With r2SCAN, we obtain for Ti4Ta2O13 (titanium tantalum oxide) [C2/m, #12] a density ρ of 5.25 g/cm^3, a formation energy ΔEcp relative to the most competing phases of 30 meV atom⁻¹ and a cohesive energy per atom of 6.98 eV per atom.
Calculations on NaBiO3 (sodium bismuth oxide) [R-3c, #167] with r2SCAN yield a density ρ of 6.36 g/cm^3, a formation energy ΔEcp relative to the most competing phases of 15 meV atom⁻¹ and a cohesive energy per atom of 3.64 eV per atom. Experimentally, NaBiO3 (R-3) has a density of 6.5 g/cm³ (given as relative density).
Calculations on TlSbO3 [R3m, #160] with r2SCAN+rVV10 yield a density ρ of 8.50 g/cm^3, a formation energy ΔEcp relative to the most competing phases of 28 meV atom⁻¹ and a cohesive energy per atom of 4.14 eV per atom.
Calculations on CrPaO5 (chromium protactinium oxide) [P21/c, #14] with r2SCAN yield a density ρ of 6.38 g/cm^3, a formation energy ΔEcp relative to the most competing phases of -7 meV atom⁻¹ and a cohesive energy per atom of 6.30 eV per atom.
With r2SCAN, we obtain for SrAl2ThO6 (strontium aluminum thorium oxide) [R32, #155] a density ρ of 7.27 g/cm^3, a formation energy ΔEcp relative to the most competing phases of 55 meV atom⁻¹ and a cohesive energy per atom of 6.72 eV per atom.
With r2SCAN+rVV10, we obtain for K3TeF [Pm-3m, #221] a density ρ of 3.09 g/cm^3, a formation energy ΔEcp relative to the most competing phases of -57 meV atom⁻¹ and a cohesive energy per atom of 3.20 eV per atom.
With r2SCAN+rVV10, we obtain for Sc4GeTe4 [P21/m] a density ρ of 5.22 g/cm^3, a formation energy ΔEcp relative to the most competing phases of 52 meV atom⁻¹, a cohesive energy per atom of 4.73 eV per atom and a density of states at the Fermi energy of 0.09 per eV per atom.
Calculations on Ni2RuIn6Te [Fmm2] with r2SCAN yield a density ρ of 8.53 g/cm^3, a cohesive energy per atom of 3.38 eV per atom and a density of states at the Fermi energy of 0.354 per eV per atom.